- monoclinic Bi3AsSe3 (P21/m, No. 11): MACE-MPA-0+D3(BJ) (machine-learned potential) lowest ω_opt(Γ) (< 0 if imaginary) 21.17 cm⁻¹
- ScZnGaAl (Pmmm), neutral Sc vacancy, 32-atom cell: r²SCAN electronic DOS in a window of about ±0.4 eV centered on the Fermi energy 0.354 states/eV per atom